DFT results

r2SCAN gives Sn1 Ti2 (Cmcm) a reflectivity at 450 nm of 49 %, a reflectivity at 550 nm of 49 %, a reflectivity at 633 nm of 53 % and a reflectivity at 650 nm of 53 %.